Computed values

La2ScGaO6 (C2/m) was studied in SevenNet-l3i5 (machine-learned potential), where its shear modulus (Hill average) equals 65.81 GPa, its Young's modulus (Hill average) equals 173.0 GPa, its Poisson's ratio (Hill average) equals 0.315, its longitudinal speed of sound in a polycrystal equals 6.207 km/s, its transverse speed of sound in a polycrystal equals 3.228 km/s and its elastic Debye temperature equals 459.2 K.